DFT results

compound  symmetry  system  functional  remark  result  lab value
rhombohedral Cd6 Mg1 Se6 Te1  R3m  V_Cd[0] defect (site 6 of 6), calculated in a cell of 42 atoms  r²SCAN  -  theoretical largest energy gap near the Fermi level 0.944 eV; theoretical gap between the highest occupied and lowest unoccupied levels 0.000 eV  -
monoclinic O4 Sr1 W1  C2/c  Zr_Sr defect, 1 of 4 replaced  RS-DDH  doubtful: the moment doesn't fit the electron count, so bands are partly filled on this k-mesh  theoretical largest energy gap near the Fermi level 3.084 eV; theoretical gap between the highest occupied and lowest unoccupied levels 0.000 eV; M_tot per cell 1 μB; largest local spin magnetic moment μ_spin 0.725 μB  -
trigonal ordered Mg0.5Cd0.5S0.75Se0.25  P3m1  -  evGW@r2SCAN  -  theoretical largest energy gap near the Fermi level 2.765 eV; theoretical gap between the highest occupied and lowest unoccupied levels 2.765 eV  -
chalcostibite CuSbS2  Pnma  C substituting for S (3-fold site), 6.25% C  HSE06  doubtful: the cells may differ in a second way, such as a distortion that only some of them made, so their differences needn't come from the stated change  theoretical largest energy gap near the Fermi level 1.163 eV  undoped CuSbS2 (Pnma): band gap = 1.5 eV (approximate)
monoclinic ordered Cd0.75Zn0.25Se0.75Te0.25  Pm  Au_Zn defect, 1 of 4 replaced  PBEsol  -  theoretical largest energy gap near the Fermi level 0.220 eV; theoretical gap between the highest occupied and lowest unoccupied levels 0.000 eV  -
orthorhombic ordered AlP0.25As0.5Sb0.25  Amm2  Al_As[0] defect, calculated in a cell of 32 atoms  HSE06  -  theoretical largest energy gap near the Fermi level 0.251 eV; theoretical gap between the highest occupied and lowest unoccupied levels 0.251 eV  -
stannite-type Cu2ZnSnSe4  -  Si_Sn defect, 1 of 4 replaced  HSE06  -  theoretical largest energy gap near the Fermi level 0.823 eV; theoretical gap between the highest occupied and lowest unoccupied levels 0.823 eV  undoped Cu2ZnSnSe4 (I-4): band gap = 1.0 eV (direct)
monoclinic C3 Cs1 N3 Ni1 S3  P21/c  V_C[0] defect (site 3 of 3), calculated in a cell of 44 atoms  HSE06  -  theoretical largest energy gap near the Fermi level 2.052 eV; theoretical gap between the highest occupied and lowest unoccupied levels 2.052 eV; M_tot per cell 8 μB; largest local spin magnetic moment μ_spin 1.701 μB  -
MoSTe  -  sheet  r2SCAN+rVV10  -  theoretical largest energy gap near the Fermi level 1.282 eV; theoretical gap between the highest occupied and lowest unoccupied levels 1.282 eV  -
orthorhombic Sr1 Te2  Pnma  -  HSE06  -  theoretical largest energy gap near the Fermi level 0.935 eV; theoretical gap between the highest occupied and lowest unoccupied levels 0.935 eV  -
monoclinic Ba1 Se3 Si1  C2/m  As_Se defect (3-fold site), with 8.33% arsenic  HSE06  -  theoretical largest energy gap near the Fermi level 1.328 eV; theoretical gap between the highest occupied and lowest unoccupied levels 1.262 eV; M_tot per cell 1 μB; largest local spin magnetic moment μ_spin 0.350 μB  -
orthorhombic ordered ZnS0.5Se0.5  Pmm2  Te_S defect (site 1 of 3), 1 of 6 replaced  mBJ  -  theoretical largest energy gap near the Fermi level 2.896 eV; theoretical gap between the highest occupied and lowest unoccupied levels 2.896 eV  -